{"compound": "glassy 50SnO2·30HfO2·20SiO2", "method": "r2SCAN", "remark": "a learned potential made the glass", "static dielectric constant": 12.7}
{"compound": "glassy 56.6SrO-20.5Al2O3-22.9HfO2 (mol%)", "method": "r2SCAN", "remark": "a learned potential made the glass", "static dielectric constant": 12.8}
{"compound": "amorphous Si79Al21 oxynitride with 51% N", "method": "r2SCAN", "remark": "a learned potential made the glass", "static dielectric constant": 6.82}
{"compound": "Al0.73Hf0.27O0.72N0.61 glass", "method": "r2SCAN", "remark": "a learned potential made the glass", "static dielectric constant": 13.9}
{"compound": "glassy 54TiO2·46SiO2", "method": "r2SCAN", "remark": "a learned potential made the glass", "static dielectric constant": 10.2}
{"compound": "amorphous Nb60La40 oxide", "method": "r2SCAN", "remark": "a learned potential made the glass", "static dielectric constant": 24.1}
{"compound": "glassy 49.6Al2O3-42.5HfO2-7.9Y2O3 (mol%)", "method": "r2SCAN", "remark": "a learned potential made the glass", "static dielectric constant": 11.8}
{"compound": "glassy Ge24As30Te26Se20", "method": "r2SCAN", "remark": "a learned potential made the glass", "static dielectric constant": 16.3}
{"compound": "glassy 86.4SiO2·13.6Na2O", "method": "r2SCAN", "remark": "a learned potential made the glass", "static dielectric constant": 5.13}
{"compound": "glassy 33.3Ga2O3-36SnO2-18.7WO3-12HfO2 (mol%)", "method": "r2SCAN", "remark": "a learned potential made the glass", "static dielectric constant": 12.9}
{"compound": "glassy 79.8SiO2·16.6BaO·3.6La2O3", "method": "r2SCAN", "remark": "a learned potential made the glass", "static dielectric constant": 6.75}
{"compound": "glassy 29.9Ta2O5-40.3TiO2-29.9PbO (mol%)", "method": "r2SCAN", "remark": "a learned potential made the glass", "static dielectric constant": 22.8}
{"compound": "glassy Ge29Se46S25", "method": "r2SCAN", "remark": "a learned potential made the glass", "static dielectric constant": 6.91}
{"compound": "glassy 66.7In2O3·33.3HfO2", "method": "r2SCAN", "remark": "a learned potential made the glass", "static dielectric constant": 17.2}
{"compound": "glassy 47.6ZrO2-25.9TiO2-18.4SiO2-8.1Y2O3 (mol%)", "method": "r2SCAN", "remark": "a learned potential made the glass", "static dielectric constant": 18.2}
{"compound": "glassy 40.8Al2O3-39.4SiO2-19.7CaO (mol%)", "method": "r2SCAN", "remark": "a learned potential made the glass", "static dielectric constant": 7.51}
{"compound": "glassy 56.1SiO2-27.3Ta2O5-16.5La2O3 (mol%)", "method": "r2SCAN", "remark": "a learned potential made the glass", "static dielectric constant": 12.0}
{"compound": "glassy 64.8HfO2-9.9Al2O3-19.8ZrO2-5.5SiO2 (mol%)", "method": "r2SCAN", "remark": "a learned potential made the glass", "static dielectric constant": 17.3}
{"compound": "amorphous Hf64Sc28Zr8 oxynitride with 22% N", "method": "r2SCAN", "remark": "a learned potential made the glass", "static dielectric constant": 22.7}
{"compound": "amorphous Ge25Sb17As14Se44", "method": "r2SCAN", "remark": "a learned potential made the glass", "static dielectric constant": 20.8}
{"compound": "glassy 60.3SnO2-14.1Ga2O3-14.1In2O3-11.5WO3 (mol%)", "method": "r2SCAN", "remark": "a learned potential made the glass", "static dielectric constant": 13.9}
{"compound": "glassy 40.6ZnO-29.2SnO2-26HfO2-4.2In2O3 (mol%)", "method": "r2SCAN", "remark": "a learned potential made the glass", "static dielectric constant": 15.0}
{"compound": "amorphous Hf75Sr25 oxide", "method": "r2SCAN", "remark": "a learned potential made the glass", "static dielectric constant": 16.3}
{"compound": "glassy Ge28Te29Se43", "method": "r2SCAN", "remark": "a learned potential made the glass", "static dielectric constant": 12.6}